Computed values

- MgMnNi2N in P4/mmm: PBEsol+SOC near-Fermi-level density of states (DOS, window half-width ≈ 0.4 eV) 0.804 states/eV per atom, highest spin moment of any atom 2.712 μ_B, maximum absolute site-resolved orbital moment m_orb 0.023 μ_B
- W2C in P-31m, substitutional Se on the C site (site 1 of 2), 1 out of 9: GGA-PBEsol near-Fermi-level density of states (DOS, window half-width ≈ 0.4 eV) 0.538 states/eV per atom
- BaIrRh2In4 in C2/m: vdW-DF2 near-Fermi-level density of states (DOS, window half-width ≈ 0.4 eV) 0.571 states/eV per atom
- Ir2Si in Pnma, substitutional Ge on the Si site, 1 out of 8: HSE near-Fermi-level density of states (DOS, window half-width ≈ 0.4 eV) 0.326 states/eV per atom
- TiCoSi in P-62m, substitutional Mn on the Ti site, 1 out of 9: r²SCAN near-Fermi-level density of states (DOS, window half-width ≈ 0.4 eV) 0.604 states/eV per atom, spin polarisation near the Fermi level 3.95 %, net spin magnetic moment per cell 5.011 μ_B, highest spin moment of any atom 3.396 μ_B
- ordered Sn0.25Ge0.75 in R3m, neutral Sn-on-Ge antisite (site 6 of 6), simulation box of 32 atoms: HSE near-Fermi-level density of states (DOS, window half-width ≈ 0.4 eV) 0.043 states/eV per atom
- Na3AuIn2 in Fd-3m, neutral In self-interstitial, simulation box of 24 atoms: HSE near-Fermi-level density of states (DOS, window half-width ≈ 0.4 eV) 0.278 states/eV per atom
- HfZr2 in P6/mmm: optB88-vdW near-Fermi-level density of states (DOS, window half-width ≈ 0.4 eV) 0.917 states/eV per atom
- PdTe2 in Pnma, Se substituting for Te (site 2 of 2), 1 in 16: N12 near-Fermi-level density of states (DOS, window half-width ≈ 0.4 eV) 0.464 states/eV per atom
- 2Ha-TaSe2, substitutional La on the Ta site, 1 out of 8: vdW-DF-C09 (remark: doubtful: the cells may differ in a second way, such as a distortion that only some of them made, so their differences needn't come from the stated change) near-Fermi-level density of states (DOS, window half-width ≈ 0.4 eV) 0.589 states/eV per atom
- B2 TiRu in Pm-3m, substitutional Mn on the Ti site, 6.25% Mn doping: r²SCAN near-Fermi-level density of states (DOS, window half-width ≈ 0.4 eV) 0.300 states/eV per atom, spin polarisation near the Fermi level 20.65 %, net spin magnetic moment per cell 4.485 μ_B, highest spin moment of any atom 3.999 μ_B
- TiAl3 in I4/mmm, Bi substituting for Ti (site 2 of 2), 25% Bi: rev-vdW-DF2 near-Fermi-level density of states (DOS, window half-width ≈ 0.4 eV) 0.375 states/eV per atom
- Ag6InSn in P-6m2, neutral Sn-on-Ag antisite (site 1 of 2), simulation box of 24 atoms: mBEEF (remark: doubtful) near-Fermi-level density of states (DOS, window half-width ≈ 0.4 eV) 0.288 states/eV per atom
- TiNi2Al in Fm-3m, substitutional Pb on the Al site, 1 out of 8: GGA-PBEsol near-Fermi-level density of states (DOS, window half-width ≈ 0.4 eV) 0.755 states/eV per atom
- Ta2PtAl3 in R-3m: GGA-PBEsol near-Fermi-level density of states (DOS, window half-width ≈ 0.4 eV) 0.476 states/eV per atom
- Sr2CaNbO6 in P21/c: r²SCAN near-Fermi-level density of states (DOS, window half-width ≈ 0.4 eV) 0.973 states/eV per atom
- Ca3Zn8In3 in C2/m, Si substituting for In (8-fold site), 1 in 6: DFT-LDA near-Fermi-level density of states (DOS, window half-width ≈ 0.4 eV) 0.392 states/eV per atom
- Y2IrRh3Ge4 in C222, substitutional Pb on the Ge site (next to 1 Ge and 4 Rh), 1 out of 12: r²SCAN near-Fermi-level density of states (DOS, window half-width ≈ 0.4 eV) 0.436 states/eV per atom
- ZrPtAl in P-62m: r²SCAN (remark: doubtful: the cells may differ in a second way, such as a distortion that only some of them made, so their differences needn't come from the stated change) near-Fermi-level density of states (DOS, window half-width ≈ 0.4 eV) 0.583 states/eV per atom
- Ti7Co3 in P63mc, neutral Ti self-interstitial, simulation box of 40 atoms: MS-PBEl near-Fermi-level density of states (DOS, window half-width ≈ 0.4 eV) 1.131 states/eV per atom
- 1T-NbS2 in P-3m1, Ta substituting for Nb, 1 in 9: rev-vdW-DF2 near-Fermi-level density of states (DOS, window half-width ≈ 0.4 eV) 0.509 states/eV per atom
- ZrTiMoCu in F-43m, neutral Ti-on-Mo antisite, 32-atom cell: GGA-PBEsol near-Fermi-level density of states (DOS, window half-width ≈ 0.4 eV) 0.822 states/eV per atom
- Fe3PtPdNi11 in Pmm2, substitutional Co on the Fe site (site 1 of 3), 1 out of 6: r2SCAN+rVV10 near-Fermi-level density of states (DOS, window half-width ≈ 0.4 eV) 0.817 states/eV per atom, spin polarisation near the Fermi level -66.19 %, net spin magnetic moment per cell 35.42 μ_B, highest spin moment of any atom 3.265 μ_B
- La6As3BiSb2 in C2/m: GGA-PBEsol near-Fermi-level density of states (DOS, window half-width ≈ 0.4 eV) 0.195 states/eV per atom, E_mix (ref. La2AsBi and La2AsSb, both P4/mmm) -0.117 meV per atom